WReS4, nanosheet | PBE | density of states within about 0.2 eV of the Fermi level 0.529 states/eV per atom
hexagonal RuCrCN (space group P63mc) | r2SCAN+rVV10 | volume 9.1 Å³/atom